Simulation summary

Formula  Case  Theory  Remark  E_sol vs. Gd2O3 (bixbyite, consumed) and HfO2 (monoclinic, released) [eV per Gd]
a free-standing (-111) film of 6 cation layers cut from monoclinic (P21/c) Hf0.5Zr0.5O2  Hf and Zr in alternate planes, bare, doped with 2 Gd for Hf and 1 O vacancy per 44 Å² cell, dopants in the outermost cation layer  one-shot HSE06 on r2SCAN+rVV10 orbitals and geometries  not checked against measurements  -0.397